In₆Ag₄K [#187] by PET-OMAD-S (machine-learned potential) -> volume per atom 23.1 Å³/atom
W6ZnSiSe6 [P-6] by PBE -> volume per atom 19.5 Å³/atom
ordered Cd₀.₅Zn₀.₅Se [#160] by PW91 -> volume per atom 26.8 Å³/atom
HfMoN2 [P-6], +1% uniaxial strain along [0001] by PBEsol -> volume per atom 11.4 Å³/atom
ordered AlTe₀.₅S₀.₅ [#69], at 2 GPa by PET-OMAD-S (machine-learned potential) -> volume per atom 22.1 Å³/atom
MoTiCSi [#160] by PET-OMat-S (machine-learned potential) -> volume per atom 13.0 Å³/atom
InGaPSb [P3m1] by PET-OMat-S (machine-learned potential) -> volume per atom 28.2 Å³/atom
MoSSe [#187], -1% uniaxial strain along [0001] by SevenNet-l3i5+D3(BJ) (machine-learned potential) -> volume per atom 18.3 Å³/atom